Calculations on the ligand transfer F* + Al(C2H5)3 → C2H5* + AlF(C2H5)2, which hands C2H5 to a top Al atom (originally bonded to 3 O and 3 F) on fluorine-passivated α-Al2O3(0001) with 15.3 fluorine atoms per nm² (1.37 nm² cell) with HSE06-D3(BJ)//r2SCAN+rVV10 (remark: r2SCAN+rVV10 missed its lab check on barriers; a surface atom is also pulled from its site) yield an E(TS) − E(adsorbed state) of 1.60 eV, a transition-state energy relative to the separated reactants of 0.91 eV and a backward barrier from the adsorbed product state of 0.74 eV.
With CCSD(T)//ωB97X-D3(BJ), we obtain for the gas-phase dissociative electron attachment e⁻ + B(CH2SiMe3)Cl2 → B(CH2SiMe3)Cl⁻ + Cl (remark: not checked against measurements) a thermochemical threshold at 0 K of 4.43 eV.
With r²SCAN, we obtain for an O atom (bonded to 3 Ga; 3.85 Å from the defect) at an O vacancy holding one H (charge -1; as H on metal; the missing O was bonded to 3 Ga; nearest metals Ga at 1.7 Å, Ga at 1.7 Å, Ga at 2.0 Å, Ga at 3.3 Å and Ga at 3.3 Å) in a-Ga2O3 (remark: not checked against measurements; a learned potential made the glass; metals trap two of the electrons; without the cell's charged background, about 0.2 eV higher per unit of positive charge; with the core hole its sign may differ) an initial-state ΔBE(O 1s) vs. the O mean in the defect-free film of 0.32 eV and an initial-state O 1s core-level binding energy shift relative to the same atom in the defect-free structure of -0.01 eV.
Calculations on an O atom (of a hydroxyl; neighbours Ga at 1.85 Å (which has 4 O), Ga at 1.99 Å (5 O); H at 0.982 Å; 0.98 Å from the defect) at interstitial H (charge +1; as a hydroxyl; nearest metals Ga at 2.3 Å, Zn at 2.5 Å, Zn at 2.6 Å, Ga at 2.6 Å and Zn at 2.8 Å) in a-InGaZnO4 obtained at a quenching rate of 270 K ps⁻¹ (1 eV broadening, energy scale calibrated to ZnO's measured peak) with r2SCAN with half a core hole (remark: not checked against measurements; a learned potential made the glass; includes a lasting rearrangement of the glass) yield an O K-edge absorption intensity at the top of peak 1 of 4 (as a cross section) of 1.05 Mb, a peak absorption cross section at the oxygen K edge (2nd peak out of 4) of 1.20 Mb, a photoabsorption cross-section σ at the 3rd of 4 O K-edge peaks of 0.73 Mb and a σ_peak (O K-edge, peak 4 of 4) of 0.73 Mb.